Crystal & Space group & System & Method & Remark & Result \\
\hline
Sr3Cu2In4 & C2/m & (110) surface, 17.2 Å film & AM05 & doubtful: the cells may differ in a second way, such as a distortion that only some of them made, so their differences needn't come from the stated change & work function 2.48 eV \\
C15 TaCr$_2$ & - & - & LAK & - & D(E) averaged from about 0.4 eV below to about 0.4 eV above E$_F$ 0.897 states/eV per atom \\